Computed values

decomposition of CH₃CH₂OH* into CH₃CHOH* and H* over Ru(0001) with MeCp preadsorbed at 1.9 × 10¹⁴ cm⁻², 1.59 nm² surface supercell; r²SCAN+rVV10//rev-vdW-DF2 (remark: the same calculation in rev-vdW-DF2 missed its lab check on clean surfaces' barriers; the clean surface's cell may differ in width); change in transition-state energy from the clean surface, with both energies relative to the gas: 0.42 eV
SiH(CH₃)₃* → Si(CH₃)₃* + H* on Mo(110) already carrying 7.1 × 10¹⁴ CH₃/cm², 1.12 nm² surface supercell; r²SCAN+rVV10//rev-vdW-DF2 (remark: the same calculation in rev-vdW-DF2 missed its lab check on clean surfaces' barriers; the clean surface's value is doubtful); change in transition-state energy from the clean surface, with both energies relative to the gas: 0.40 eV
the reaction Al(C2H5)3* → Al(C2H5)2* + C2H5* on Al/Ni-terminated NiAl(110) precovered with 2.4 dmap per nm², 1.64 nm² cell, dmap: 1-dimethylamino-2-propoxide; optB88-vdW//rev-vdW-DF2 (remark: the same calculation in rev-vdW-DF2 missed its lab check on clean surfaces' barriers; the layer has a lower arrangement that the search missed; the saddle has no imaginary mode on a rigid slab; it binds differently on the clean surface; the clean surface's cell may differ in width); change in transition-state energy from the clean surface, with both energies relative to the gas: 0.90 eV
the reaction Co(CH2CHCH2)(CO)3* → Co(CH2CHCH2)(CO)2* + CO* on Co/Si-terminated CoSi(100) precovered with 2.6 N(CH3)2 per nm², 1.56 nm² cell; rev-vdW-DF2 (remark: this method missed its lab check on clean surfaces' barriers; the clean surface's value is doubtful); change in transition-state energy from the clean surface, with both energies relative to the gas: 0.24 eV
the reaction SiCH3* → CH3* + Si* on Si-terminated TaSi2(10-12) precovered with 11.8 Si per nm², 1.53 nm² cell; optB88-vdW//rev-vdW-DF2 (remark: the same calculation in rev-vdW-DF2 missed its lab check on clean surfaces' barriers; the barrier may be too high, as the path starts above the reactants' lowest state); change in transition-state energy from the clean surface, with both energies relative to the gas: 0.49 eV
surface reaction N₂H₄(ads) → NH₂NH(ads) + H(ads) on Rh(111) precovered with 1.9 ethylcyclopentadienyl groups per nm², 1.57 nm² surface supercell; rev-vdW-DF2 (remark: this method missed its lab check on clean surfaces' barriers; the clean surface's cell may differ in width); change in transition-state energy from the clean surface, with both energies relative to the gas: 0.43 eV
AlH(CH₃)₂(ad) → Al(CH₃)₂(ad) + H(ad) on Al/Ir-terminated IrAl(110) precovered with 9.8 × 10¹⁴ F atoms/cm², 1.02 nm² surface supercell; rev-vdW-DF2 (remark: this method missed its lab check on clean surfaces' barriers; the layer has a lower arrangement that the search missed; the saddle has no imaginary mode on a rigid slab; the surface itself rearranges; the layer rearranges into a higher form than its reference, and a lower one may exist; the search may have missed a lower arrangement of the layer; may include a further rebuilding of the surface; the clean surface was searched harder than the layer; the clean surface's value is doubtful; it binds differently on the clean surface); change in transition-state energy from the clean surface, with both energies relative to the gas: -1.22 eV
reaction AlCl₃* → AlCl₂* + Cl* on Al/Sc-terminated Al₃Sc(111) precovered with 3.0 (Cp) per nm², 2.03 nm² surface supercell; r²SCAN+rVV10//rev-vdW-DF2 (remark: the same calculation in rev-vdW-DF2 missed its lab check on clean surfaces' barriers; the saddle has no imaginary mode on a rigid slab; the surface itself rearranges; may include a further rebuilding of the surface; the clean surface's cell may differ in width); change in transition-state energy from the clean surface, with both energies relative to the gas: 0.61 eV
reaction Ir(EtCp)(chd)* → Ir(cyclo[CH2CHCHCHCHCH])(EtCp)* + H* on Ir(111) precovered with 5.0 O per nm², 1.61 nm² cell, chd: 1,3-cyclohexadiene; r²SCAN+rVV10//rev-vdW-DF2 (remark: the same calculation in rev-vdW-DF2 missed its lab check on clean surfaces' barriers); change in transition-state energy from the clean surface, with both energies relative to the gas: -0.14 eV
H loss from SiHI₂* to give SiI₂* and H* on the Si-terminated (110) facet of Mo₃Si already carrying 5.9 O adatoms per nm², 1.35 nm² surface supercell; rev-vdW-DF2 (remark: this method missed its lab check on clean surfaces' barriers); change in transition-state energy from the clean surface, with both energies relative to the gas: 0.70 eV
reaction AlH3(N(CH3)3)* → AlH2(N(CH3)3)* + H* on Al-terminated Al3Ta(110) precovered with 7.2 Cl per nm², 1.4 nm² surface supercell; RPBE//rev-vdW-DF2 (remark: the layer has a lower arrangement that the search missed; the surface itself rearranges; may include a further rebuilding of the surface; the clean surface's value is doubtful); change in transition-state energy from the clean surface, with both energies relative to the gas: 0.66 eV
reaction Cu(hfac)(cod)* + H* → Cu(cod)* + Hhfac* on Al-terminated θ-CuAl2(001) precovered with 13.7 H per nm², 1.83 nm² cell, Hhfac: hexafluoroacetylacetone (enol), cod: 1,5-cyclooctadiene, hfac: hexafluoroacetylacetonate; RPBE//rev-vdW-DF2 (remark: the surface itself rearranges; the layer rearranges into a higher form than its reference, and a lower one may exist; may include a further rebuilding of the surface; the clean surface was searched harder than the layer; only an estimate, as no saddle converged; it binds differently on the clean surface; the clean surface's cell may differ in width; the clean surface's value is doubtful); change in transition-state energy from the clean surface, with both energies relative to the gas: 1.23 eV